Calculated properties

crystal  symmetry  functional  vacuum work function [eV]
Ir3Ge7-type Mo₃Sb₇(211)  -  DFT (r2SCAN)  4.48
Hf₂AcN₃(105)  Immm  DFT (r2SCAN)  2.46
Pt₆Fe₅Ge(123)  Immm  DFT (r2SCAN)  4.86
Os₂ThSiC(001)  Cmcm  DFT (r2SCAN)  3.12